Simulation summary

Task: estimate the PBE+D3(BJ) result for the beta-N4Si3(0001) surface (7.3 Å film).
Answer: IP 5.76 eV

Task: estimate the GGA-PBE result for the rhombohedral GaLiSe2(11-20) surface in R3m (12.2 Å film).
Answer: IP 5.56 eV

Q: What does GGA-PBE give for the CuPt-ordered In0.5Ga0.5As(11-20) surface in R3m (4.2 Å film)?
A: The IP is 5.19 eV.

Q: What does rSCAN give for the monoclinic N4Si2Sn(010) surface in P21/m (7.6 Å film)?
A: The IP is 5.83 eV.

Q: What does HSE give for a 2D sheet of trigonal HfSSe in P3m1 (2 layers) (remark: doubtful)?
A: The IP is 6.15 eV.

Q: What does GGA-PBE give for the monoclinic ordered AlP0.25As0.75(010) surface in Cm (6.0 Å film)?
A: The IP is 5.40 eV.

Task: estimate the optB86b-vdW result for the (10-11) surface of CaCd2Sb2 in P-3m1 (14.2 Å film).
Answer: IP 4.49 eV

Task: estimate the GGA-PBE result for the (11-20) surface of ferroelectric LiTaO3 in R3c (7.8 Å film).
Answer: IP 6.99 eV

Q: What does GGA-PBE give for the cubic CdS(110) surface in F-43m (12.6 Å film)?
A: The IP is 6.00 eV.
In the lab, CdS (phase not stated) shows an ionisation energy of 6.7 eV (single crystal, (110) face, 1x1 surface).

Task: estimate the HSE06@PBE result for the hexagonal CdPbSSe(10-10) surface in P63mc (7.1 Å film).
Answer: IP 5.79 eV

Task: estimate the HSE06@PBE result for the monoclinic ordered Sn0.5Si0.5O2(010) surface in Pc (5.3 Å film).
Answer: IP 9.64 eV

Task: estimate the PW91 result for the v_Te⁰ defect (next to 2 Bi and 1 Sb) in a sheet of BiSbSeTe2 (20-atom cell) (remark: doubtful).
Answer: IP 4.93 eV

Task: estimate the PBEsol+D3(BJ) result for the 2H-CSi(10-10) surface in P63mc (8.0 Å film, hydrogen-capped).
Answer: IP 4.95 eV

Q: What does GGA-PBEsol give for the (001) surface of Cu4TiS4 in I-42m (5.2 Å film)?
A: The IP is 4.97 eV.

Task: estimate the GGA-PBE result for the trigonal AlAsIn2Sb2(11-20) surface in P3m1 (9.0 Å film).
Answer: IP 4.82 eV

Task: estimate the PBE+D3(BJ) result for a 2D sheet of trigonal CuInP2Se6 in P-31c (2 layers).
Answer: IP 5.63 eV